Simulation summary

PBE+D3 gives a 2D form of tetragonal CuSnO2 (space group #99) (2L) an energy of cleavage of 0.46 J m-2. r2SCAN predicts that monoclinic PbZnS2 (010) (space group #8) (3.7 Å thick layer) has a VBM depth below vacuum of 5.73 eV.